Simulation summary

tetragonal strontium stannate, -3% biaxial strain in the (001) plane by N12 -> E_strain 22.91 meV/atom, mean in-plane stress (negative in compression) -9.388 GPa
ordered Ba0.5Sr0.5Al2Ge2 (Cmmm, orthorhombic), +4.5% shear strain between [100] and [001] by PET-OMat-S (machine-learned potential) (remark: doubtful: it relaxed to a cell whose proportions differ from the given one's by over 8%) -> E_strain 3.868 meV/atom, shear stress 1.290 GPa
ordered In0.5Ga0.25Al0.25Sb (Amm2, orthorhombic), +1% biaxial strain in the (001) plane by MACE-MPA-0 (machine-learned potential) -> E_strain 1.090 meV/atom, mean in-plane stress (negative in compression) 0.527 GPa
Hf3Ti2In3 (Immm), +3.6% shear strain between [001] and [100] by PET-MAD-S 1.6 (machine-learned potential) -> E_strain 4.717 meV/atom, shear stress 2.099 GPa